We ran PET-MAD-S 1.6 (machine-learned potential) on the (010) face of ZnTlLiSe₂ (No. 12) (8.3 Å slab) and found that its surface energy γ is 0.37 J m⁻².
We ran r²SCAN on PtNiTl₄Br₈ (No. 139) and found that its volume per atom is 34.4 A^3/atom.
We ran HSE on Fe₂Pd₅Ni (No. 139) and found that its calculated bandgap energy is 0.00 eV.
We ran r²SCAN on the (101) face of Fe₃B₂ (No. 127) (7.5 Å slab) and found that its average DOS within approximately ±0.2 eV of the Fermi level is 0.426 states/eV per atom, its electron spin polarization in an energy window around E_F is -17.36 % and its highest spin magnetic moment among all atomic sites is 2.861 μ_B.
We ran r²SCAN on Sn substituting for Al (site 1 of 3) in Al₅W (No. 182) (substitution level 1/30) and found that its lattice parameter a is 4.900 angstrom, its lattice parameter c is 8.859 angstrom, its mean dopant-site bond length (CN = 12) is 2.851 angstrom and its ΔV/V (per-atom volumes) is 1.601 %.
When the (0001) surface of Mg4Zn3 (P63/m) (6.9 Å film) is calculated with r²SCAN, the average DOS within approximately ±0.2 eV of the Fermi level is 0.326 states/eV per atom.
We ran r²SCAN on Cu substituting for Mg (site 4 of 4) in ordered MgSe₀.₅Te₀.₅ (No. 8) (substitution level 1/16) and found that its total spin moment per cell is 1 μ_B and its highest spin magnetic moment among all atomic sites is 0.362 μ_B.
We ran r2SCAN+D4+SOC on In4Ga2Sb5P (C2) (remark: doubtful: it includes the strain energy of another functional's geometry) and found that its ΔE_f is -0.01 eV atom⁻¹.